Simulation summary

When Ge self-diffusion in bulk diamond-cubic Ge (charge 0) is calculated with DFT-r2SCAN (remark: not checked against measurements), the migration barrier of the Ge vacancy is 0.19 eV and the migration barrier of the Ge self-interstitial is 0.62 eV.